Q: What does PBEsol+D3(BJ) give for KTlF4 [I4/mcm]?
A: The electron band mass is 0.70 m_0.

Task: estimate the vdW-DF-cx result for ZrSnS₂Se₂ [P-3m1, No. 164].
Answer: electron band mass 0.44 m_0

Q: What does PBE give for ScY₂AlO₆ [R3, No. 146]?
A: The electron band mass is 2.08 m_0.

Task: estimate the PBEsol result for KSe₃Cl [R3m, No. 160] (remark: doubtful).
Answer: electron band mass 1.45 m_0

Q: What does TPSS give for K₃Mo₂O₇Br [P6₃/mmc, No. 194] (remark: doubtful)?
A: The electron band mass is 3.51 m_0.

Q: What does PBE give for ordered Ba₀.₅Sr₀.₅HfO₃ [P4/mmm, No. 123] (-1.6% (110) biaxial strain)?
A: The electron band mass is 0.45 m_0.

Q: What does PBE give for ordered Hf₀.₂₅Zr₀.₇₅O₂ [Amm2, No. 38] (+0.75% (001) biaxial strain)?
A: The electron band mass is 0.83 m_0.

Task: estimate the r2SCAN result for ordered Hf₀.₂₅Zr₀.₅Ti₀.₂₅O₂ [I-42m, No. 121].
Answer: electron band mass 2.95 m_0

Q: What does PBEsol give for ordered In₀.₆₂₅Al₀.₃₇₅P [R3m, No. 160] (R3m-ordered, unlike-pair fraction 25%) (remark: doubtful)?
A: The electron band mass is 0.11 m_0.

Q: What does PBEsol give for B-tantalum pentoxide [C2/c, No. 15]?
A: The electron band mass is 1.80 m_0.

Task: estimate the PBE result for ordered Cd₀.₅Zn₀.₅CS₃ [R-3, No. 148].
Answer: electron band mass 0.52 m_0

Q: What does PBE+D3(BJ) give for ordered In₀.₂₅Al₀.₇₅N [P3m1, No. 156] (P = 10 GPa)?
A: The electron band mass is 0.34 m_0.